We ran ωB97X-D3(BJ) on a reaction intermediate of RhCl3 + Al(C2H5)3 → Rh(C2H5)Cl2 + Al(C2H5)2Cl (ligand exchange, gas phase) (2S+1 = 1, both reactant-side and product-side bonds present) and found that its Rh–Al distance for the extra bond between the two reactants is 2.33 Å, its MBO of the extra Rh–Al bond between the two reactants is 0.46, its Rh–C distance for the extra bond between the two reactants is 2.27 Å, its MBO of the extra Rh–C bond between the two reactants is 0.52 and its q_Hirshfeld (first reactant fragment) is -0.35 e.